DFT results

| Compound | Symmetry | Theory | Result |
|---|---|---|---|
| ScMgAg$_2$ | Fm-3m, cubic | r2SCAN | CIELAB lightness L* 77; a* value 4; b* value 5; metric chroma C*$_{ab}$ 6 |
| C$_7$H$_7$IN$_2$O$_3$ | P-1, triclinic | r²SCAN+rVV10 | bulk-to-shear modulus ratio 2.26; v$_l$ 3.27 km s⁻¹; S-wave velocity V$_S$ 1.72 km s⁻¹; average sound velocity 1.93 km s⁻¹; Debye temperature (Θ$_D$) 260 K; minimum lattice thermal conductivity 0.77 W/(m K) |
| CrThSe$_3$ | Pnma, orthorhombic | r2SCAN | magnitude of m$_s$(Cr) with SOC 3.46 μB; total spin moment M$_{spin}$ with spin–orbit coupling (SOC) 4.00 μB per formula unit |
| Rb$_2$Ag$_2$HfSe$_4$ | C222, orthorhombic | r²SCAN+rVV10 | formation enthalpy -1.11 eV atom⁻¹ |
| Ho$_2$O$_2$Se | P-3m1, trigonal | r2SCAN | shear elastic modulus 71.3 GPa; Young's modulus 180 GPa; Poisson coefficient 0.26; volumetric mass density 8.67 g/cm^3; bulk modulus 125 GPa; universal anisotropy index A^U 0.09 |
| C$_{10}$H$_4$ClNO$_2$S$_2$ | Pnma, orthorhombic | r²SCAN+rVV10 | 2p-projected electron count per N site in the occupied bands 3.3; band center ε_2p − E$_{VBM}$ of occupied N states -4.03 eV; 3p-projected electron count per S site in the occupied bands 3.4; band center ε_3p − E$_{VBM}$ of occupied S states -4.26 eV; 3p-projected electron count per Cl site in the occupied bands 5.6; band center ε_3p − E$_{VBM}$ of occupied Cl states -0.80 eV |
| Ca3Rh2Ga4 | C2/m | r2SCAN | formation enthalpy -0.65 eV atom⁻¹ |
| CaLa$_2$Ag$_9$ | R-3m, rhombohedral | r2SCAN | average Bader volume of Ca 15.8 Å³; average Bader volume of La 24.1 Å³; average Bader volume of Ag 22.0 Å³ |
| Rb2Sc2In2O7 | P-31m | r2SCAN | energy above the convex hull 30 meV per atom; E$_{coh}$ per atom 5.16 eV atom⁻¹; volumetric mass density 5.09 g/cm^3 |
| NaTlS$_3$ | Cm, monoclinic | r²SCAN+rVV10 | mean atomic volume 25.2 Å3/atom |
| Ba$_3$FeRhO$_6$ | R-3c, rhombohedral | r²SCAN+U | shear elastic modulus 52.6 GPa; Young's modulus 137 GPa; Poisson coefficient 0.30; volumetric mass density 6.69 g/cm^3; bulk modulus 117 GPa; universal anisotropy index A^U 0.46 |
| BaCuUS$_4$ | P2$_1$/m, monoclinic | r2SCAN | Cu quadrupolar coupling constant C$_Q$ (absolute value) 24.9 MHz; frequency of the uppermost Cu NQR line 13.9 MHz |
| KV3Sb5 | P6/mmm | r²SCAN+rVV10 | formation enthalpy -0.30 eV atom⁻¹ |
| Sc$_3$Ru$_2$In | P4/mmm, tetragonal | r2SCAN | shear elastic modulus 54.5 GPa; Young's modulus 141 GPa; Poisson coefficient 0.29; volumetric mass density 6.84 g/cm^3; bulk modulus 111 GPa; universal anisotropy index A^U 0.34 |
| Pt$_2$Zn | Pnma, orthorhombic | r2SCAN | 5d-projected electron count per Pt site in the occupied bands 9.2; DOS-weighted average of E − E$_F$ over occupied Pt 5d states -3.25 eV; 3d-projected electron count per Zn site in the occupied bands 10; DOS-weighted average of E − E$_F$ over occupied Zn 3d states -7.23 eV |
| ScCuAl4 | Cmcm | r2SCAN | average Sc Bader charge 1.44 e; average Cu Bader charge -3.25 e; average Al Bader charge 0.45 e |
| Pd$_5$Cu$_2$Al | Pbam, orthorhombic | r2SCAN | 4d-projected electron count per Pd site in the occupied bands 9.4; DOS-weighted average of E − E$_F$ over occupied Pd 4d states -2.85 eV; 3d-projected electron count per Cu site in the occupied bands 9.7; DOS-weighted average of E − E$_F$ over occupied Cu 3d states -2.23 eV; 3p-projected electron count per Al site in the occupied bands 2.0; DOS-weighted average of E − E$_F$ over occupied Al 3p states -4.11 eV |
| C10H10LiNO3 | No. 5 | r²SCAN+rVV10 | N quadrupolar coupling constant C$_Q$ (absolute value) 1.55 MHz; frequency of the uppermost N NQR line 1.39 MHz |
| Cr$_2$MnCo | P4mm, tetragonal | r2SCAN | ε′(633 nm) 12; imaginary part of the relative permittivity at 633 nm 29 |
| HgCdAsBr | Pmma | r²SCAN+rVV10 | 5d-projected electron count per Hg site in the occupied bands 9.9; band center ε_5d − E$_{VBM}$ of occupied Hg states -6.13 eV; 4d-projected electron count per Cd site in the occupied bands 10; band center ε_4d − E$_{VBM}$ of occupied Cd states -8.00 eV; 4s-projected electron count per As site in the occupied bands 1.8; band center ε_4s − E$_{VBM}$ of occupied As states -10.10 eV |
| KYTiO$_4$ | Pbcm, orthorhombic | r²SCAN + spin-orbit coupling | spin splitting of the valence band 0.00 meV; spin-splitting coefficient α$_{VB}$ 0.00 eV Å; spin-splitting energy ΔE (CB) 0.00 meV; spin-splitting parameter α of the conduction band 0.00 eV Å |
| CsYW$_2$O$_8$ | P-3m1, trigonal | r2SCAN | average Bader volume of Cs 36.6 Å³; average Bader volume of Y 12.7 Å³; average Bader volume of W 12.3 Å³; average Bader volume of O 20.1 Å³ |
| MnV$_2$S$_4$ | C2/m, monoclinic | r2SCAN | C44 59.2 GPa; C55 50.0 GPa; C66 34.8 GPa; C15 -8.1 GPa; C25 0.1 GPa; C35 -10.1 GPa |
| Fr2MnI5 | I4mm | r²SCAN+U+rVV10 | magnitude of m$_s$(Mn) with SOC 4.28 μB; total spin moment M$_{spin}$ with spin–orbit coupling (SOC) 4.05 μB per formula unit |